DFT results

Q: What does r2SCAN give for V_O + F near the interface of a-HfO2 on a-InGaZn4O7 (1.0 Å into the amorphous HfO2 from interface 1) (remark: one site in one model; the defect moves or rebonds away from this site; a lower structure may be missing; not checked against measurements)?
A: The binding energy (positive if bound) relative to interstitial F 4.1 Å into the amorphous HfO2, Fermi level at the VBM of amorphous InGaZn4O7 is -0.78 eV, the F binding energy relative to interstitial F 4.1 Å into a-HfO2, positive if bound, EF at midgap of a-InGaZn4O7 is 0.35 eV and the Eb (positive if bound) vs. interstitial F 4.1 Å into amorphous HfO2, EF at the conduction band minimum of amorphous InGaZn4O7 is 0.35 eV.